DFT results

When NiAs (hexagonal, P63/mmc) is measured, the formation enthalpy is -72 kJ/mol, or -0.373 eV/atom (298 K). When orthorhombic NiAs in Cmc21 is calculated with DFT-PBEsol, the formation energy is -0.3 eV per atom.